r2SCAN+D3(BJ) predicts that a Sn substitutional on N in AgNCO (P2$_1$/m) (1 out of 8) has a substitutional energy of 2.7 eV. r2SCAN predicts that a Cu substitutional on In in indium orthoniobate (InNbO$_4$) (P2/c) (x_Cu = 25%) has a net magnetic moment of the simulation cell (spin only) of 2 Bohr magnetons and a maximum local spin moment of 1.022 Bohr magnetons. r2SCAN gives a neutral missing Ir atom in Ir$_2$Ba (P4$_3$32) (24-atom host supercell) (remark: doubtful: the cell's symmetry or starting geometry may have kept it from a lower structure) a DOS near E$_F$ (about ±0.4 eV) of 0.679 states/eV per atom. PET-OMat-S (machine-learned potential) predicts that a B substitutional on Zn in ZnSc$_4$MgO$_8$ (R3m) (1 out of 4) has a substitutional energy of -0.3 eV. MACE-MPA-0 (machine-learned potential) gives InSc$_2$S (R-3m) a min. optical phonon freq. at Γ (imag. as negative) of 104.8 cm^-1. BEEF-vdW predicts that Cs substituting for Ba (site 1 of 2) in 4H-BaRuO3 (P63/mmc) (1 in 8) has a DOS near E$_F$ (about ±0.4 eV) of 0.634 states/eV per atom. SCAN+rVV10 predicts that a freestanding sheet of TiHfS$_4$ (C2/m) (number of layers: 1) (remark: doubtful: it includes the strain energy of another functional's geometry) has a formation enthalpy of -1.6 eV per atom. r2SCAN predicts that a (0001) film of CoCu4 (about 10 Å thick ({111} on the underlying cubic axes), with Ag for the outermost Cu) has a magnetization M of 0.4 μB/atom. PBEsol gives Bi$_2$Sr$_4$Rb$_2$O$_9$F (Pmmm) (pair in the middle configuration) (remark: doubtful: the cell's symmetry or starting geometry may have kept it from a lower structure) a pairwise interaction energy ΔE$_{int}$ (positive = repulsive) of 0.386 eV. PBEsol predicts that Ni$_4$PdPt$_3$ (110) (P4mm) (9.5-Å-thick slab) has a DOS near E$_F$ (about ±0.2 eV) of 1.594 states/eV per atom, a near-E$_F$ spin polarization of -56.41 % and a maximum local spin moment of 0.853 Bohr magnetons. MACE-MPA-0 (machine-learned potential) predicts that Ba$_4$PBiO (I4mm) has a formation enthalpy of -1.5 eV per atom. HSE06 gives a (0001) film of Y4Ru2Ag (about 8 Å thick (on the ordered crystal's own axes)) an electron work function of 2.6 eV. PBEsol gives the (001) surface of MoSi2O6 (C2/c) (4.9 Å film) an ionization potential of 4.6 eV. r2SCAN+SOC predicts that a neutral missing C atom (site 1 of 2) in GeSiC (Cm) (36-atom cell, μ$_i$ = μ$_i$(pure element)) (remark: doubtful: it includes the strain energy of another functional's geometry) has a formation enthalpy of 0.1 eV. SevenNet-0 (machine-learned potential) predicts that Ni$_6$Rh$_3$Co$_5$Pt$_2$ (C2) has a Voigt–Reuss–Hill shear modulus of 66.42 GPa, an E$_{Hill}$ of 181.0 GPa, a highest phonon frequency at q = 0 for the cell used in the calculation of 270.7 cm^-1, an alloy formation enthalpy from the Pmm2 parent compounds PtCo$_4$Ni$_3$ and PtRh$_4$Ni$_3$ of -1.493 meV/atom, a Poisson's ratio from the Hill-averaged bulk and shear moduli of 0.363 and a longitudinal sound speed in the polycrystalline material of 5.207 km s⁻¹. HISS gives InTlF$_3$ (010) (C2/m) (4.4-Å-thick slab) a calculated lowest direct band-gap energy E$_{dir}$ of 4.838 eV. MS-PBEl predicts that ZnRu$_3$Si$_2$ (101) (P4/mmm) (11.1-Å-thick slab) (remark: doubtful: it includes the strain energy of another functional's geometry) has a specific surface energy of 2.6 J m-2. r2SCAN predicts that a Ga substitutional on Pt (next to 4 Mo and 8 W) in Pt$_2$Mo$_3$W$_3$ (P4mm) (1 out of 8) has a substitutional energy of 0.4 eV. r2SCAN predicts that Zr$_3$HfP$_3$O (Immm) has a calculated E$_{gap}$ of 0.0 eV. r2SCAN+D3(BJ)-ATM predicts that V$_5$Si (010) (Cmmm) (6.1-Å-thick slab) has a specific surface energy of 3.5 J m-2. r2SCAN gives Y2Co3ZnGe4 (C222) a unit-cell parameter a of 5.740 angstrom, a unit-cell parameter b of 5.741 angstrom and a c-axis lattice parameter of 9.872 angstrom. PBEsol predicts that a neutral missing Ni atom (10-fold site) in Ni$_9$Ta$_2$Y (R-3m) (36-atom cell, μ$_i$ = μ$_i$(pure element)) has a formation enthalpy of 2.1 eV. PBEsol predicts that CrNb$_5$ (Cmmm) has a formation enthalpy of 0.1 eV per atom. r2SCAN gives a neutral Co-on-Si antisite (next to 5 Co, 2 Fe and 6 Si) in Co$_3$FeSi$_4$ (R3) (32-atom host supercell) a DOS near E$_F$ (about ±0.4 eV) of 0.400 states/eV per atom, a near-E$_F$ spin polarization of -35.59 %, a net magnetic moment of the simulation cell (spin only) of 11.62 Bohr magnetons and a maximum local spin moment of 1.819 Bohr magnetons.